First-principles data

hexagonal MoRuB₄(21-30) surface [P-6m2]; r²SCAN; surface energy σ: 3.0 J m⁻²
orthorhombic BaCaNb₂O₆ [Pmn2₁]; r²SCAN, for the best-conducting or the mean polarisation; energy of the lowest-lying plasmon mode for the most conducting or the mean polarization: 2.10 eV
rhombohedral Bi₁₂O₁₇(CO₃) [R3]; HSE; ΔEf: -1.1 eV atom⁻¹
Ti3TaFe2NiIrAs4 [P2]; r²SCAN; ΔEf: -0.7 eV atom⁻¹
OsIr3Al4 [Im-3m]; r²SCAN; bulk modulus: 255 GPa
orthorhombic Na₇Ca₂Pd(111) surface [Cmcm]; r²SCAN; work function Φ: 2.9 eV
hexagonal Li₂Pt₃ [P6₃/mmc]; r²SCAN; G: 59 GPa; Young's modulus: 156 GPa
rhombohedral Mg₂Cu₃Ge [R-3m]; r²SCAN; ΔEf: -0.2 eV atom⁻¹
rhombohedral BaLaScTiO₆ [R3]; r²SCAN with the gap of HSE06, with independent particles; highest principal refractive index n_max (λ → ∞): 2.16; E0 (Wemple-DiDomenico model): 8.5 eV
monoclinic LiGaTi₂O₆ [Cm]; DD-r²SCANH with spin-orbit coupling; computed band gap: 5.2 eV
ScB12 [I-42m], spin-orbit: if heavy; anisotropic Eliashberg theory in r²SCAN; anisotropic Migdal–Eliashberg critical temperature Tc (r²SCAN, SOC-corrected where applicable): 2.5 K
tetragonal CsZn₂SnP₃ [P4₂/mmc]; HSE; computed band gap: 0.1 eV
orthorhombic ScNiC₂ [Amm2]; GGA-PBEsol; bulk modulus: 187 GPa
CsZnAl2As3 [P42/mmc]; HSE; computed band gap: 1.0 eV
rhombohedral MgZn₂Ti₂Nb₂O₁₂ [R-3]; HSE (remark: without LO-TO splitting); highest phonon wavenumber at q = 0 (without LO–TO splitting): 771 cm⁻¹
WS2 [P63/mmc]; MPB, on r²SCAN with the gap of HSE06 (remark: the shortest wavelength that was tried); short-wavelength limit of anomalous group-velocity dispersion in a waveguide: 1066 nm